Computed values

transition-state theory on rev-vdW-DF2//r2SCAN+rVV10 (no better than guessing on published processes) gives the initial uptake of bis(ethylcyclopentadienyl)ruthenium after the inhibitor aniline (100 Pa; a full layer wherever it stays) on bare W(110) versus methylated amorphous SiO2 (a model of SiOCH), with 2.8 Si-CH3 and 1.4 OH per nm² (precursor at 10 Pa) (remark: this method missed its lab check on sticking probabilities; first steps on ideal surfaces, not a film's selectivity; one patch of a glass that a learned potential made; the limits are for a further step that takes 1 s or no time; the slab may have a lower form; this approach missed its lab check on selectivity; uptake on SiOCH is rough; uptake on W(110) may be too high) a lower limit of log10 of the uptake rate on W(110) over that on SiOCH (150 °C) of 19.0 and a upper limit of log10 of the uptake rate on W(110) over that on SiOCH (150 °C) of 21.9.